DFT results

With r²SCAN, we obtain for an O atom (bonded to 2 In, 1 Ga and 1 Zn; 3.12 Å from the defect) at an O vacancy holding two H (charge +2; as one H on metal and a hydroxyl; the missing O was bonded to 1 Ga and 3 Zn; nearest metals Zn at 1.8 Å, Zn at 1.9 Å, Zn at 2.7 Å, Ga at 3.1 Å and In at 3.4 Å) in amorphous InGaZnO4 (remark: not checked against measurements; a learned potential made the glass; without the cell's charged background, about 0.2 eV higher per unit of positive charge; with the core hole its sign may differ) an initial-state O 1s binding-energy shift (relative to its element's mean in the defect-free film) of -0.38 eV and an initial-state O 1s binding-energy shift (relative to the same atom without the defect) of -0.05 eV.